Computed values

With r2SCAN+U, we obtain for K2VO(P2O7) (P4bm) (remark: the magnetic order is undecided) a largest atomic moment of 0.71 μB, a magnetisation of 0.00 T and a lead of parallel spins over the best other order of -1 meV per magnetic atom.
Calculations on In7AsP6 (R3) with r2SCAN+rVV10 yield a density of 4.89 g/cm³, an energy above competing phases of 1 meV/atom and a cohesive energy of 3.41 eV/atom.
With DFT-r2SCAN, we obtain for CuCr2As2S4 (P3m1) a density of 4.46 g/cm³, an energy above competing phases of 69 meV/atom, a cohesive energy of 3.78 eV/atom and a states at Fermi level of 0.30 per eV per atom.
Calculations on Li2Sc2W3TeO16 (P2) with DD-r2SCANH with spin-orbit coupling yield a calculated band gap of 5.1 eV.
Calculations on ordered In2Se0.5S2.5 (Pmmn) with HSE06 with spin-orbit coupling where it matters, averaged at 300 K, over all directions yield a mean hole mass in HSE06 of 0.89 mₑ.
Calculations on RuVO2F6 (C2) with DFT-HSE06 yield a calculated least direct gap of 2.20 eV and a calculated band gap with spin-orbit coupling of 2.16 eV.
With r2SCAN+rVV10, we obtain for ordered Li3In0.25Al0.75Sb2 (P-4) a volume of 23 Å³/atom.
With TASK, we obtain for c-trihafnium tetranitride a calculated excess of the least direct gap over the band gap in TASK of 0.00 eV.